First-principles data

Formula, System, Method, Remark, Oxygen-17 quadrupolar coupling C_Q [MHz]
amorphous InGaZnO_x (In/Ga/Zn molar ratio 1/3/2), "O atom (bonded to 1 In, 1 Ga and 1 Zn; 3.81 Å from the defect) at interstitial H (charge -1; as a hydroxyl; nearest metals Ga at 2.4 Å, In at 2.7 Å, In at 2.8 Å, Ga at 3.1 Å and Zn at 3.4 Å)", HSE06 on r2SCAN geometries, "such values missed their lab check; a learned potential made the glass; metals trap two of the electrons, and in HSE06 such forms are almost never as stable as charge +1", 5.42